1. monoclinic ordered Sc2Hf0.5Ti0.5Ir3 in C2/m, biaxial ε∥ = +0.5%, (100) plane: r2SCAN electronic DOS in a window of about ±0.4 eV centered on the Fermi energy 0.433 states/eV per atom, strain energy Es 0.772 meV/atom, average in-plane normal stress (+ tensile, − compressive) 1.628 GPa
2. CaPdAu4 in Amm2: HSE06 electronic DOS in a window of about ±0.4 eV centered on the Fermi energy 0.237 states/eV per atom
3. cubic Co4Al3Si in Im-3m: LDA (VWN) electronic DOS in a window of about ±0.4 eV centered on the Fermi energy 0.592 states/eV per atom, spin polarization near the Fermi level 13.95 %, largest single-site spin moment (m_max) 0.274 μB
4. ZnGePAs in Cm: r2SCAN electronic DOS in a window of about ±0.4 eV centered on the Fermi energy 0.070 states/eV per atom
5. tetragonal GdIr2Si2 in I4/mmm, (001) biaxial strain, ε∥ = +2%, ε⊥ = 0: rev-vdW-DF2+U+SOC electronic DOS in a window of about ±0.4 eV centered on the Fermi energy 0.359 states/eV per atom, largest single-site spin moment (m_max) 6.876 μB, maximum absolute m_orb over all atomic sites 0.001 μB
6. fluorite-type platinum dialuminide: WC electronic DOS in a window of about ±0.4 eV centered on the Fermi energy 0.398 states/eV per atom
7. CuZnAl4 in I41/amd: BEEF-vdW electronic DOS in a window of about ±0.4 eV centered on the Fermi energy 0.290 states/eV per atom
8. Mg9InSn2 in P4/mmm: r2SCAN+rVV10 electronic DOS in a window of about ±0.4 eV centered on the Fermi energy 0.359 states/eV per atom
9. cubic PdAl2 in Fm-3m: HSE06 electronic DOS in a window of about ±0.4 eV centered on the Fermi energy 0.356 states/eV per atom
10. orthorhombic MgMnPt2 in Pmmm, ε = +2.25% along [110], all other strain components zero: r2SCAN electronic DOS in a window of about ±0.4 eV centered on the Fermi energy 0.282 states/eV per atom, maximum zone-centre phonon frequency ω_max of the modelled cell 293.5 cm⁻¹, largest single-site spin moment (m_max) 4.245 μB, strain energy Es 5.448 meV/atom, stress along the uniaxial loading direction (positive for tension) 4.961 GPa
11. BaFeRhP2 in I-4m2: r2SCAN electronic DOS in a window of about ±0.4 eV centered on the Fermi energy 0.438 states/eV per atom
12. orthorhombic ScPdSi in Pnma: MS1 electronic DOS in a window of about ±0.4 eV centered on the Fermi energy 0.580 states/eV per atom
13. Au4Cd2Sn3BiSb2 in I-42m: HSE06 (remark: doubtful) electronic DOS in a window of about ±0.4 eV centered on the Fermi energy 0.317 states/eV per atom
14. cubic ordered Zn0.25Cd0.75O in Pm-3m: vdW-DF3-opt2 electronic DOS in a window of about ±0.4 eV centered on the Fermi energy 0.229 states/eV per atom
15. orthorhombic Zn2HgSnS4 in Pmm2: PBEsol electronic DOS in a window of about ±0.4 eV centered on the Fermi energy 0.170 states/eV per atom, maximum zone-centre phonon frequency ω_max of the modelled cell 253.2 cm⁻¹
16. orthorhombic LuIrCoIn in Imm2: PBEsol electronic DOS in a window of about ±0.4 eV centered on the Fermi energy 0.511 states/eV per atom
17. trigonal Sc3Ag2Ir in P-3m1: LDA electronic DOS in a window of about ±0.4 eV centered on the Fermi energy 0.722 states/eV per atom, GH 39.15 GPa, isotropic Young's modulus in the Voigt–Reuss–Hill (VRH) scheme 106.6 GPa, maximum zone-centre phonon frequency ω_max of the modelled cell 241.8 cm⁻¹, ΔH_mix relative to ScIr (Pm-3m) and ScAg (Pm-3m) -7.223 meV/atom, Poisson's ratio (Hill) 0.362
18. rhombohedral ZrSc3Mo6Cr2 in R3m: LDA electronic DOS in a window of about ±0.4 eV centered on the Fermi energy 1.027 states/eV per atom
19. hexagonal Ta2VN3 in P-62c: OFR2 electronic DOS in a window of about ±0.4 eV centered on the Fermi energy 0.271 states/eV per atom
20. tetragonal ordered Cd0.5Hg0.5TlCl in P-4m2: PBEsol (remark: doubtful) electronic DOS in a window of about ±0.4 eV centered on the Fermi energy 0.083 states/eV per atom
21. TaWMo2S8 in P3m1: rVV10 electronic DOS in a window of about ±0.4 eV centered on the Fermi energy 0.192 states/eV per atom, GH 33.34 GPa, isotropic Young's modulus in the Voigt–Reuss–Hill (VRH) scheme 83.89 GPa, C11 203.4 GPa, C12 58.31 GPa, C13 12.14 GPa
22. La2Sc4In3Ga3 in I4/mmm: vdW-DF-cx electronic DOS in a window of about ±0.4 eV centered on the Fermi energy 0.720 states/eV per atom
23. hexagonal Mo3GaC2 in P63/mmc: r2SCAN electronic DOS in a window of about ±0.4 eV centered on the Fermi energy 0.651 states/eV per atom
24. hexagonal Ti2VC2Si in P-6m2: PBEsol electronic DOS in a window of about ±0.4 eV centered on the Fermi energy 0.419 states/eV per atom, GH 140.8 GPa, isotropic Young's modulus in the Voigt–Reuss–Hill (VRH) scheme 345.9 GPa, C11 365.3 GPa, C12 117.5 GPa, C13 143.8 GPa
25. orthorhombic PtSi2 in Cmce: r2SCAN electronic DOS in a window of about ±0.4 eV centered on the Fermi energy 0.272 states/eV per atom
26. HfZr3V4Ge4 in I4mm: rev-vdW-DF2 electronic DOS in a window of about ±0.4 eV centered on the Fermi energy 0.506 states/eV per atom
27. monoclinic ordered Zr0.5Ti0.5Zn5 in C2/m: rVV10 electronic DOS in a window of about ±0.4 eV centered on the Fermi energy 0.427 states/eV per atom
28. tetragonal Ba3Lu2O7 in I4/mmm, under 6 GPa: r2SCAN electronic DOS in a window of about ±0.4 eV centered on the Fermi energy 0.735 states/eV per atom
29. trigonal VTa3Nb2C6 in P3m1: revTPSS electronic DOS in a window of about ±0.4 eV centered on the Fermi energy 0.372 states/eV per atom
30. TaNb3P4O4 in Cm: r2SCAN electronic DOS in a window of about ±0.4 eV centered on the Fermi energy 0.254 states/eV per atom
31. In4Te3N in Pm-3m: MS-B86bl electronic DOS in a window of about ±0.4 eV centered on the Fermi energy 0.406 states/eV per atom
32. tetragonal B3N2Sb in P-4m2: LDA electronic DOS in a window of about ±0.4 eV centered on the Fermi energy 0.184 states/eV per atom